DFT results

formula, space group, system, theory, result, expt.
Li₃P, P6/mmm, -, DFT-PBE, density 1.092 g/cm3; ⟨d_NN⟩ 2.451 Å; a 4.374 Å; cell parameter along the c axis 4.751 Å; P-site bond length averaged over the 8 nearest neighbours 2.488 Å, "Li3P (hexagonal, P63/mmc): density = 1.43 g/cm³"
TlGeI₃, R3m, -, DFT-r2SCAN, a 8.245 Å; cell parameter along the c axis 11.13 Å; density 5.000 g/cm3; ⟨d_NN⟩ 2.891 Å; smallest first-neighbour distance of germanium 2.750 Å; maximum first-shell Ge–neighbour separation r_max 3.326 Å, -
Zn₆YLiP₅, I4mm, pressure: 1 GPa, PBE+D3(BJ), theoretical band gap 0.0 eV, -
AlGaSc₂O₆, Cm, pressure: 7.5 GPa, DFT-PBE, CBM effective mass 0.54 mₑ, -
Sn₄InCuAu₂, Pmn2₁, pressure: 1 GPa, DFT-PBEsol, a 4.418 Å; b lattice parameter 10.71 Å; cell parameter along the c axis 7.657 Å; density 9.603 g/cm3; ⟨d_NN⟩ 2.720 Å; smallest first-neighbour distance of tin 2.752 Å, -
RbC8, Fddd, +2.4% uniaxial strain along [010], DFT-r2SCAN, maximum first-shell Rb–neighbour separation r_max 3.183 Å; strain averaged over the two transverse directions -0.225 %, -
ZnGe₂O₅, Cmcm, -, DFT-PBEsol, theoretical band gap 1.4 eV, -
WCrSe4, P-6m2, +3% shear strain between [1-100] and [0001], rev-vdW-DF2, ⟨d_NN⟩ 2.487 Å; smallest first-neighbour distance of chromium 2.437 Å; maximum first-shell Cr–neighbour separation r_max 2.442 Å, -